Calculated properties

| crystal | space group | system | theory | dNN(Ba–Se) at q = +2 [angstrom] | off-centre displacement of the Ba atom at charge +2 [angstrom] | dNN(Ba–Se) at q = 0 [angstrom] | off-centre displacement of the Ba atom at charge 0 [angstrom] |
|---|---|---|---|---|---|---|---|
| tetragonal ordered Mg0.5Zn0.5Se | P-4m2, #115 | substitutional Ba on the Zn site, ordered phase of the alloy | DD-RSH-CAM | 2.97 | 1.53 | 3.01 | 0.02 |